r²SCAN+rVV10 run on Cs3SrIn3I8 in R-3m, rhombohedral finished: mean atoms-in-molecules (AIM) charge on Cs = 0.81 e, mean atoms-in-molecules (AIM) charge on Sr = 1.54 e, mean atoms-in-molecules (AIM) charge on In = 0.65 e, mean atoms-in-molecules (AIM) charge on I = -0.74 e
r2SCAN run on YSc2Pt3 in P4/mmm, tetragonal finished: single-crystal elastic constant C11 = 188 GPa, single-crystal elastic constant C12 = 108 GPa, single-crystal elastic constant C13 = 115 GPa, single-crystal elastic constant C33 = 203 GPa, single-crystal elastic constant C44 = 43.5 GPa, single-crystal elastic constant C66 = 51.2 GPa
r2SCAN run on A15 Nb3Al in Pm-3n, cubic finished: unscreened Drude plasma energy = 4.37 eV, ħω of the lowest plasmon = 19.22 eV, localized surface plasmon resonance quality factor −ε_1/ε_2 at 633 nm = 0.10, total solar absorptance of an opaque surface = 36 %, visible transmittance T_vis at a film thickness of 10 nm = 18 %, absorptive part ε_2 of the interband dielectric function averaged from 800 to 2500 nm = 44
r²SCAN+rVV10 run on InNpI4 in C2/c, monoclinic finished: size of the spin moment per neptunium atom with spin-orbit interaction included = 3.71 Bohr magnetons, net μ_spin (SOC) = 3.89 μB per formula unit